Ga$_2$B$_2$As$_3$Sb (space group P3m1)
functional: PET-MAD-S 1.6 (machine-learned potential)
volume: 19.2 Å³ per atom

Bi$_2$Sr$_2$O$_2$Se$_3$ (space group C2/m)
functional: MS-PBEl
computed E$_g$: 1.30 eV

CuIrMoW (space group Pmm2)
functional: DFT (r2SCAN)
lattice parameter a: 2.729 Å
unit cell dimension b: 4.373 Å
cell length c: 4.810 Å
ρ$_{calc}$: 15.49 g/cm^3
mean nearest-neighbour distance: 2.691 Å
shortest Mo nearest-neighbour distance: 2.691 Å

InVO4 (space group I41/a), +3% shear strain between [100] and [001]
functional: B1WC
computed E$_g$: 3.03 eV